DFT results

AlN (aluminum nitride), Mg_Al–Mg_Al center, charge 0, spin 1, about Cs symmetry, nucleus: Al with 4 N at 1.86 to 1.90 Å, 1.87 Å from the atom with the most spin, mean of 2 alike; hybrid DFT (HSE06) (remark: the isotropic part lacks core polarization); aluminum-27 A-tensor principal value closest to zero -12.6 MHz; intermediate-magnitude principal component of A(²⁷Al) -13.8 MHz; largest-magnitude principal value of the ²⁷Al hyperfine tensor -14.0 MHz